Calculated properties

Crystal & Space group & System & Method & Result \\
\hline
ordered PbS0.875Se0.125 & Cmmm, #65 & Se_S[0] (site 3 of 3), 32-site supercell & PBEsol & mean outward shift of the defect site's first shell of neighbours 0.048 Å; largest shift of a host atom 0.064 Å \\
orthorhombic LaTaO4 & - & Te_Ta, 1/4 substitution & optB88-vdW & net spin moment of the cell 0.995 μB; largest spin moment on one atom 0.208 μB \\
CuAgZnSiS4 & I-4, #82 & - & HSE06 & calculated band gap 2.87 eV \\
TaFeTe2 & P3m1, #156 & nanosheet, layer count 2 & PBEsol+SOC & net magnetic moment 0.20 μB per atom \\
ordered WSe0.5Te1.5 & - & Cl_Te (site 1 of 3) in a sheet, 1/18 substitution & PBEsol & calculated widest gap near the Fermi level 1.007 eV; calculated gap between filled and empty levels 0.000 eV \\
Na2PdS2 & Cmc21 & - & r2SCAN & lattice constant a 3.553 Å; lattice constant b 10.33 Å; lattice constant c 10.87 Å \\
Fe2PtPdNi2 & P4/mmm, #123 & (110)-oriented surface, 3.7 Å thick & EAM (force field) & surface energy 2.05 J/m² \\
Sb2STe2 & Pm, #6 & nanosheet, 1-layer-thick film & r2SCAN+rVV10 & calculated smallest direct gap 1.132 eV \\